First-principles data

Calculations on Sc₂Ni₂Sn [Immm] with PBEsol yield an average DOS within approximately ±0.2 eV of the Fermi level of 0.663 states/eV per atom, a Hill-averaged shear modulus GH of 33.33 GPa, a Hill-averaged Young's modulus of 91.24 GPa, a Poisson's ratio νH in the Hill approximation of 0.369, a longitudinal sound velocity vl (polycrystalline) of 4.976 km/s and a S-wave velocity of the polycrystalline material of 2.270 km/s.

With r2SCAN+D3(BJ), we obtain for HfTa₂S₅Se [P3m1] an average DOS within approximately ±0.2 eV of the Fermi level of 0.453 states/eV per atom.

Calculations on Zn4SeTe3 [P4/mmm] with PBEsol yield an average DOS within approximately ±0.2 eV of the Fermi level of 0.432 states/eV per atom, a Hill-averaged shear modulus GH of 30.82 GPa, a Hill-averaged Young's modulus of 80.01 GPa, an elastic stiffness constant C11 of 109.2 GPa, an elastic stiffness constant C12 of 56.52 GPa and an elastic stiffness constant C13 of 40.14 GPa.

Calculations on Hg₄SnS₄Te [R3m] with TASK yield an average DOS within approximately ±0.2 eV of the Fermi level of 0.206 states/eV per atom.

Calculations on ZrWSe2Te2 [P2/m] with vdW-DF3-opt2 yield an average DOS within approximately ±0.2 eV of the Fermi level of 0.580 states/eV per atom.

Calculations on BaCuZnSn [R3m] (lattice parameters set to BaCuZnAl values) with r2SCAN+SOC yield an average DOS within approximately ±0.2 eV of the Fermi level of 0.561 states/eV per atom and an avg. Fermi velocity vF of 4.495 10⁵ m/s.

With HSE06, we obtain for NbRu₇ [Fmm2] an average DOS within approximately ±0.2 eV of the Fermi level of 0.706 states/eV per atom.

With rMGGAC, we obtain for Ba2Sb [I4/mmm] (-1.5% uniaxial strain along [110], other dimensions held) (remark: doubtful) an average DOS within approximately ±0.2 eV of the Fermi level of 0.398 states/eV per atom.

Calculations on TaRh [Cmcm] with HSE06 yield an average DOS within approximately ±0.2 eV of the Fermi level of 0.481 states/eV per atom and an avg. Fermi velocity vF of 4.233 10⁵ m/s.

With r²SCAN, we obtain for Ti2In [Cmcm] (-2.25% biaxial strain in the (001) plane) an average DOS within approximately ±0.2 eV of the Fermi level of 0.792 states/eV per atom, an E_strain of 15.86 meV per atom and a mean in-plane stress (negative in compression) of -6.512 GPa.

Calculations on Mg₃Y [Pm3̄m] with r²SCAN yield an average DOS within approximately ±0.2 eV of the Fermi level of 0.802 states/eV per atom and an avg. Fermi velocity vF of 5.003 10⁵ m/s.

Calculations on ZrInSi₂ [P4/mmm] with optB88-vdW yield an average DOS within approximately ±0.2 eV of the Fermi level of 0.607 states/eV per atom.

Calculations on Ta2Se [P4/nmm] (-1.6% uniaxial strain along [110]) with rVV10 yield an average DOS within approximately ±0.2 eV of the Fermi level of 0.714 states/eV per atom, an E_strain of 3.802 meV per atom and a tension-positive uniaxial stress of -3.763 GPa.

Calculations on Y₂Co₂RhSn [C2/m] (lattice parameters set to Y₂Co₂RhGe values) with PBEsol yield an average DOS within approximately ±0.2 eV of the Fermi level of 0.838 states/eV per atom.

Calculations on Sr2AgAuCo2Si4 [C222] with r²SCAN yield an average DOS within approximately ±0.2 eV of the Fermi level of 0.389 states/eV per atom, a spin polarization near the Fermi level of -8.83 % and a maximum site-projected spin moment of 1.602 Bohr magnetons.

With optPBE-vdW, we obtain for Dy₂CuAu [Fm3̄m] an average DOS within approximately ±0.2 eV of the Fermi level of 4.500 states/eV per atom, an avg. Fermi velocity vF of 0.878 10⁵ m/s, a spin polarization near the Fermi level of -86.23 % and a maximum site-projected spin moment of 4.523 Bohr magnetons.